{"formula": "Ga₄PAsSb₂", "sg": "I4̄, no. 82", "case": "on the lattice of In4PAsSb2", "xc": "DFT-LDA", "remark": "without LO-TO splitting", "highest Γ-point phonon frequency [cm⁻¹]": 247}